First-principles data

DFT (PBEsol) predicts that V$_{2}$MoFe [#225] (lattice parameters set to V$_{2}$CrFe values) (remark: without LO-TO splitting) has a highest phonon wavenumber at q = 0 (without LO–TO splitting) of 306 cm⁻¹.